Computed values

S_O near the a-HfO₂/monolayer WS₂ interface, within a-HfO₂, 1.3 Å beyond interface 1, first shell of 3 Hf
functional: HSE06+D3(BJ)
remark: one site in one model; a metastable level; this method missed its lab check
transition level above valence band of monolayer WS2 (+1/0): 0.23 eV
transition level below conduction band of monolayer WS2 (+1/0): 1.84 eV
transition level above valence band of amorphous HfO2 (+1/0): 1.49 eV
transition level below conduction band of amorphous HfO2 (+1/0): 4.06 eV